First-principles data

formula, space group, case, theory, remark, result
dissociation of adsorbed CF3CO into adsorbed CCF3 and O on O-precovered Ir(111) (5.8 O atoms per nm²), -, lateral cell area: 1.03 nm², RPBE//rev-vdW-DF2, "the barrier may be too high, as the path starts above the reactants' lowest state", E_a from the adsorbed reactant 2.14 eV; reverse activation barrier from the separately adsorbed products 1.67 eV; difference in gas-referenced transition-state energy between the covered and clean surfaces (covered − clean) 0.83 eV
"HfO2(-111) (monoclinic, hydroxylated, terminal OH 2.3/nm², bridging OH 2.3/nm²)", -, "band of the Hf-O stretch of O bonded to Hf and Mo (mixed with the antisymmetric Hf-O stretch of O bonded to three Hf and Mo; Mo-O stretch of O bonded to three Hf and Mo; one mode per cell) at the reacting site before the step O-H* + O-MoO2Cl* → (O)2MoO2* + HCl (earlier: MoO2Cl2 binds at O-H and loses Cl as HCl), A_cell = 1.3 nm²", r2SCAN+rVV10, "other bonds also changed, which the equation doesn't show", mean bond distance of the stretching bonds 2.198 Å; longitudinal Cartesian force constant between the bonded atoms 2.7 eV/Å²; relative contribution of the named vibration to the band 41 %
Ga3AlP4, P-43m, "Cr on Al's site, an ordered alloy", DD-RSH-CAM, this method missed its lab check on levels, zero-phonon energy for electron capture at a centre of charge 0 1.40 eV; Franck–Condon shift for electron capture at charge 0 0.23 eV; mean phonon energy ħω for electron capture at q = 0 35 meV; lower limit on the Huang–Rhys factor for electron capture by a center of charge 0 6.6; classical CC-diagram barrier to nonradiative electron trapping by a defect of charge 0 1.50 eV; PL band maximum ħω_max for radiative capture of a CBM electron in charge state 0 1.17 eV
hydroxylated α-Al2O3(0001) slab carrying 15.3 bridging OH groups per square nanometer of surface, -, "C atom (in C4H10O2Si; bonded to 3 H and C; one of 2 alike) of the adsorbed product of the step O-H* + O-Si(OEt)3* → (O)2Si(OEt)2* + EtOH (earlier: Si(OEt)4 binds at O-H and loses OEt as EtOH), at a coverage of 0.73/nm²", r2SCAN ΔSCF on r2SCAN+rVV10 geometries, "its lab check passed, but had no case like this; the product may have lower forms", binding energy E_b of the carbon 1s level with respect to the vacuum level of the surface without adsorbates (calibrated to one measured line) 289.44 eV
wurtzite GaN with Gd on 33.3% of the cation sites, -, "(0001) film at -1% biaxial strain, one quasi-random Ga32Gd16N48 cell, uniform polarization reversal through the layered hexagonal structure", PBEsol, the same calculation in r2SCAN+rVV10 missed its lab check; real films switch at far lower fields, "intrinsic coercive field for forward switching, from the steepest slope of the energy path 30.9 MV/cm; homogeneous-switching coercive field from the path's steepest slope, backward 32.8 MV/cm"
the gas-phase ion-pair formation e⁻ + Mo(NCMe)2 → Mo(NCMe)⁻ + MeCN⁺ + e⁻, -, NCMe: acetonitrile, ωB97M-V//ωB97X-D3(BJ), not checked against measurements; a ground state's spin is unsure, 0 K thermochemical limit for the reaction 12.95 eV
reaction [ZnI(H2O)5]⁺ + I⁻ ⇌ [ZnI2(H2O)2] + 3 H2O in aqueous solution, -, -, ωB97M-V/SMD//B3LYP-D4 with 12 explicit outer waters plus a DLPNO-CCSD(T) correction found without them, the same calculation in ωB97M-V/SMD missed its lab check; the method's mean absolute error on like measurements is 2.3 log units, lg K for complex formation at 25 °C 2.1
bare (111)-oriented nickel surface, -, "ordered monolayer of the thiol C18H38S (R-SH → RS* + ½ H2, R = octadecyl), surface density 3.85 molecules per nm², 1 in each cell", optB88-vdW on rev-vdW-DF2 geometries, not checked against measurements; uncertain by about 0.2 μB, change in the ferromagnetic slab's spin magnetic moment on monolayer formation -0.4 μB per molecule
added Bi atom in a-TiSi, -, "largest-void insertion with ionic relaxation, mean of the per-site values", r2SCAN, this method missed its lab check; a learned potential made the glass; single hops understate the barrier to diffusion, "lowest barrier for a single hop 1.94 eV; solution energy at the saddle point of the lowest-barrier hop, relative to bulk Bi 3.68 eV"
amorphous In-Ga-Zn oxide (In:Ga:Zn = 5:1:6), -, "O atom (bonded to 1 In, 1 Ga and 1 Zn; to 2 In, 1 Ga and 1 Zn without the defect; 3.69 Å from the defect) at interstitial H (charge -1; as a hydroxyl; nearest metals Zn at 2.6 Å, In at 2.7 Å, Ga at 2.8 Å, In at 2.9 Å and In at 2.9 Å)", LAK on r2SCAN geometries, "such values missed their lab check; a learned potential made the glass; it may ionize in a larger cell; metals trap two of the electrons, and in HSE06 such forms are almost never as stable as charge +1", NQCC C_Q for ¹⁷O 3.31 MHz
SiH3Cl adsorbed on Si-terminated CoSi2(111) precovered with 5.4 Co per nm², -, lateral cell area: 1.12 nm², optB88-vdW//rev-vdW-DF2, the same calculation in rev-vdW-DF2 missed its lab check on clean surfaces; an adsorbed state may be short-lived; it may split as it lands; it binds differently on the clean surface, change in E_ads with respect to the pristine surface (positive = less strongly bound) -1.84 eV
"bare WC(0001), ending in W", -, "ordered monolayer of the carboxylic acid C9H18O2 (R-COOH → RCOO* + ½ H2, R = octyl), 4.55 molecules per nm², 1 per cell", BEEF-vdW on rev-vdW-DF2 geometries, not checked against measurements, substrate workfunction (WF) before SAM deposition 5.09 eV
amorphous indium gallium zinc oxide with an atomic ratio of In:Ga:Zn = 10:1:1, -, "In atom (bonded to 5 O; to 6 O without the defect; 3.97 Å from the defect) at interstitial H (charge -1; as H on metal; nearest metals In at 1.8 Å, In at 2.8 Å, Zn at 2.9 Å, Ga at 3.2 Å and In at 3.2 Å)", LAK on r2SCAN geometries, "such values missed their lab check, which had only other elements; a learned potential made the glass; usually not the lowest form at this charge; includes a lasting rearrangement of the glass", ¹¹⁵In C_Q -159 MHz
adsorbate-free GaP(110), -, "etch step *GaCl + Cl2(g) → *GaCl-Cl + Cl (on 1 P), where Cl is shared with Ga (Cl2 splitting its Cl-Cl bond; once the site has reacted with 1 Cl2), 1.25 nm² slab model", r2SCAN+rVV10, the molecule first splits at other atoms; the saddle covers only a later part of the step; so low a frequency is only rough, TS imag. freq. (lower limit) 80 cm⁻¹
amorphous indium gallium zinc oxide with an atomic ratio of In:Ga:Zn = 2:3:1, -, "In atom (bonded to 5 O; to 6 O without the defect; 2.60 Å from the defect) at an O vacancy with one H 3.4 Å away (charge -1; as H on metal; the missing O was bonded to 2 In, 1 Ga and 1 Zn; the metals nearest to the vacant site are In at 1.5 Å, In at 1.8 Å, In at 2.6 Å, In at 2.8 Å and Ga at 3.4 Å)", r2SCAN, "not checked against measurements; a learned potential made the glass; metals trap two of the electrons, and in HSE06 such forms are almost never as stable as charge +1; without the cell's charged background, about 0.2 eV higher per unit of positive charge; with the core hole its sign may differ", initial-state In 1s binding energy relative to the average for indium in the defect-free film 0.12 eV; initial-state In 1s core-level shift (CLS) from the same atom's binding energy in the pristine structure 0.38 eV
surface decomposition of CH3C(CH3)NCHCH2* to CH3C(CH3)NCHCH* + H* on the Al termination of Ni2Al3(10-11), -, -, rev-vdW-DF2, this method missed its lab check, E_a from the adsorbed reactant 1.30 eV; E_TS relative to the gas-phase reactant -1.59 eV